Computed values

Calculations on an isolated neutral Si–Nb atom pair (lowest electronic state found, spin-unrestricted) with scalar-relativistic CCSD(T) (remark: unlike r2SCAN's) yield a 2M_S at R = 1.5 Å of 1. Calculations on an isolated neutral Fe–Hf atom pair (lowest electronic state found, spin-unrestricted) with scalar-relativistic r²SCAN (remark: spin-contaminated, so the true ground state's may differ) yield a 2M_S at R = 0.3 Å of 0.00, a 2M_S at R = 0.8 Å of 0.00, a 2M_S at R = 1.1 Å of 0.00, a 2M_S at R = 1.2 Å of 0.00 and a 2M_S at R = 1.3 Å of 0.00. Calculations on an isolated neutral O–Ne atom pair (lowest electronic state found, spin-unrestricted) with scalar-relativistic r²SCAN yield a 2M_S at R = 0.07 Å of 0.00, a 2M_S at R = 0.1 Å of 0.00, a 2M_S at R = 0.125 Å of 0.00, a 2M_S at R = 0.15 Å of 0.00, a 2M_S at R = 0.2 Å of 2 and a 2M_S at R = 0.25 Å of 2. Calculations on an isolated neutral Mg–Mn atom pair (lowest electronic state found, spin-unrestricted) with scalar-relativistic r²SCAN yield a 2M_S at R = 0.45 Å of 1, a 2M_S at R = 0.5 Å of 1, a 2M_S at R = 0.6 Å of 1, a 2M_S at R = 0.7 Å of 1, a 2M_S at R = 0.8 Å of 1 and a 2M_S at R = 1.1 Å of 1. With scalar-relativistic MP2, we obtain for an isolated neutral Sc–Lu atom pair (lowest electronic state found, spin-unrestricted) (remark: less sure, as one determinant describes the pair poorly; unlike r2SCAN's) a 2M_S at R = 2.4 Å of 0.00. With scalar-relativistic r²SCAN, we obtain for an isolated neutral Nb–Tl atom pair (lowest electronic state found, spin-unrestricted) a 2M_S at R = 2 Å of 6, a 2M_S at R = 2.2 Å of 6, a 2M_S at R = 2.4 Å of 6 and a 2M_S at R = 2.6 Å of 6. With scalar-relativistic MP2, we obtain for an isolated neutral Cr–Te atom pair (lowest electronic state found, spin-unrestricted) (remark: unlike r2SCAN's) a 2M_S at R = 1.1 Å of 0.00, a 2M_S at R = 1.2 Å of 0.00, a 2M_S at R = 1.5 Å of 2 and a 2M_S at R = 1.6 Å of 2. Calculations on an isolated neutral B–Cr atom pair (lowest electronic state found, spin-unrestricted) with scalar-relativistic ωB97M-V (remark: unlike r2SCAN's) yield a 2M_S at R = 1.2 Å of 1, a 2M_S at R = 1.3 Å of 1 and a 2M_S at R = 1.6 Å of 3. With scalar-relativistic r²SCAN, we obtain for an isolated pair of neutral Mg and Kr atoms (lowest electronic state found, spin-unrestricted) a 2M_S at R = 1.1 Å of 0.00, a 2M_S at R = 1.2 Å of 0.00, a 2M_S at R = 1.3 Å of 0.00, a 2M_S at R = 1.4 Å of 0.00, a 2M_S at R = 1.5 Å of 0.00 and a 2M_S at R = 1.6 Å of 0.00. Calculations on an isolated neutral Na–Cs atom pair (lowest electronic state found, spin-unrestricted) with scalar-relativistic ωB97M-V (remark: unlike r2SCAN's) yield a 2M_S at R = 0.6 Å of 0.00. With scalar-relativistic r²SCAN, we obtain for an isolated neutral Ca–La atom pair (lowest electronic state found, spin-unrestricted) a 2M_S at R = 0.25 Å of 1, a 2M_S at R = 0.3 Å of 1, a 2M_S at R = 0.35 Å of 3, a 2M_S at R = 0.5 Å of 3, a 2M_S at R = 0.6 Å of 3 and a 2M_S at R = 0.7 Å of 1. With scalar-relativistic r²SCAN, we obtain for an isolated neutral Na–Mn atom pair (lowest electronic state found, spin-unrestricted) a 2M_S at R = 0.45 Å of 2, a 2M_S at R = 0.5 Å of 2, a 2M_S at R = 0.6 Å of 2, a 2M_S at R = 0.7 Å of 2, a 2M_S at R = 0.8 Å of 2 and a 2M_S at R = 0.9 Å of 2. Calculations on an isolated neutral Ni–Bi atom pair (lowest electronic state found, spin-unrestricted) with scalar-relativistic PBE0 (remark: unlike r2SCAN's) yield a 2M_S at R = 0.35 Å of 5 and a 2M_S at R = 2 Å of 3. With scalar-relativistic r²SCAN, we obtain for an isolated neutral Na–Pb atom pair (lowest electronic state found, spin-unrestricted) a 2M_S at R = 0.6 Å of 1, a 2M_S at R = 0.7 Å of 1, a 2M_S at R = 0.8 Å of 1, a 2M_S at R = 0.9 Å of 1, a 2M_S at R = 1 Å of 1 and a 2M_S at R = 1.1 Å of 3. Calculations on an isolated system of two neutral fluorine atoms (lowest electronic state found, spin-unrestricted) with scalar-relativistic r²SCAN yield a 2M_S at R = 0.7 Å of 0.00, a 2M_S at R = 0.8 Å of 0.00, a 2M_S at R = 0.9 Å of 0.00, a 2M_S at R = 1 Å of 0.00, a 2M_S at R = 1.1 Å of 0.00 and a 2M_S at R = 1.2 Å of 0.00. Calculations on an isolated neutral Tc–Sb atom pair (lowest electronic state found, spin-unrestricted) with scalar-relativistic r²SCAN yield a 2M_S at R = 0.35 Å of 2, a 2M_S at R = 0.4 Å of 2, a 2M_S at R = 0.45 Å of 2, a 2M_S at R = 0.5 Å of 6, a 2M_S at R = 0.6 Å of 2 and a 2M_S at R = 0.7 Å of 0.00.